Simulation summary

According to r2SCAN+D3(BJ)-ATM, Ba2CaTaSe6 [C2/m] has an enthalpy of formation of -1.64 eV/atom.